First-principles data

* TaRhIrGa (I-4m2): DFT (r2SCAN) minimum rhodium–gallium bond distance d_min 2.72 Å, minimum tantalum–iridium bond distance d_min 2.72 Å, minimum tantalum–rhodium bond distance d_min 2.72 Å
* Ca3Au3Al (C2/m): DFT (r2SCAN) minimum gold–aluminum bond distance d_min 2.53 Å, closest Au–Au contact distance 2.82 Å, minimum calcium–gold bond distance d_min 3.06 Å
* cubic SrZrO3: DFT (r2SCAN) minimum zirconium–oxygen bond distance d_min 2.07 Å, minimum strontium–oxygen bond distance d_min 2.93 Å
* LaCoNiAs2 (I-4m2): DFT (r2SCAN) minimum cobalt–arsenic bond distance d_min 2.35 Å, minimum nickel–arsenic bond distance d_min 2.35 Å, minimum lanthanum–arsenic bond distance d_min 3.21 Å